## BeZn3Se4 (P-43m)
PBEsol+D3(BJ) results
remark: doubtful: it includes the strain energy of another functional's geometry
energy of mixing from ZnSe and BeSe in the F-43m structure: 5.292 meV/atom